## amorphous TiSi2O6, reaction Si-O + NH3 → Si-NH2 + H-O of one molecule with one Si-O bond, at one 1.61 Å bond picked for a low product, with the attacked Si bonded to 4 O, and the leaving O to 1 Si and 1 Ti at an angle of 159° to the bond
r2SCAN on r2SCAN+rVV10 geometries results
remark: not checked against measurements; a learned potential made the glass; other bonds change too; the search is unsure in glasses with a metal; includes a lasting rearrangement of the glass
relative energy ΔE of the reactant complex (free gas + empty glass = 0): -0.36 eV